gaseous NClBr⁻, triplet, in loosely held pieces, anion of: bromochloronitrogen / ωB97X-D3(BJ) / r(N-Cl) 1.595 Å / r(N-Br) 4.780 Å / Br–N–Cl angle 0 degrees
gaseous NCl⁺, doublet, cation of: nitrogen monochloride / ωB97X-D3(BJ) / r(N-Cl) 1.482 Å